| formula | symmetry | system | method | κ$_{L}$ along a in a single 100 nm grain [W m⁻¹ K⁻¹] | lattice thermal conductivity along the b axis within a single 100 nm grain [W m⁻¹ K⁻¹] | lattice thermal conductivity along the c axis within a single 100 nm grain [W m⁻¹ K⁻¹] |
|---|---|---|---|---|---|---|
| Ca$_{8}$P$_{5}$Cl | I$\bar{4}$ | T = 600 K | r²SCAN | 1.0 | 1.0 | 1.2 |